Simulation summary

We ran r²SCAN on the (1 0 1) facet of L10 PtMn and found that its adsorption energy E_ads of O at the r2SCAN level is 0.25 eV, its adsorption energy E_ads of N at the r2SCAN level is 0.41 eV and its nitrogen adsorption energy minus oxygen adsorption energy with the r2SCAN meta-GGA functional is 0.157 eV. We ran r²SCAN on the N interstitial (N(i)) in hexagonal Al6Sr5 (No. 187) (remark: in a cell of 22 atoms) and found that its interstitial nitrogen binding energy is 1.65 eV and its excess volume of the cell with one added N atom over the pristine cell is -1.6 Å³. We ran r2SCAN+rVV10 on triclinic RhIn7Hg16Ag8Se32 (No. 1) and found that its ρ is 7.00 g cm⁻³, its ΔE vs. competing phases is 61 meV/atom, its cohesive energy Ec is 2.62 eV atom⁻¹ and its DOS(EF) is 0.02 per eV per atom. When monoclinic Ag3MgLi (No. 11) is calculated with r²SCAN, the bulk modulus K is 67 GPa. We ran r2SCAN+rVV10 on Hg7Cd24PtTe32 (P-42m) (no spin) and found that its ρ is 6.34 g cm⁻³ and its cohesive energy Ec is 2.33 eV atom⁻¹. We ran r²SCAN on the (1 1 -1) facet of monoclinic Ti3Hf2Ge4 (No. 14) and found that its E_vac − EF is 4.4 eV. We ran r²SCAN on a neutral O monovacancy (V(O)) in rhombohedral NiNaAsO4 (No. 148) (μ_O at the O-rich limit) and found that its formation enthalpy is 2.4 eV. When monoclinic NiC8O2N6H12S2 (No. 14) is calculated with HSE, the calculated bandgap is 5.3 eV.